Calculated properties

product adduct in the gas-phase ligand-exchange reaction of SnH₃Cl with AlH₃ to give SnH₄ and AlH₂Cl, singlet state | ωB97M-V//ωB97X-D3(BJ) (remark: not checked against measurements) | enthalpy at 298 K relative to the separated reactants: -104.3 kJ/mol
cyclo-[C(CH₂CH₃)CH₂CH₂CH₂CH] on Al-terminated Ni₂Al₃(101̄1) | RPBE//rev-vdW-DF2 (remark: the same calculation in rev-vdW-DF2 missed its lab check) | adsorption energy (negative if bound): -0.39 eV | formation energy (against CH4(g) and H2(g)): 6.41 eV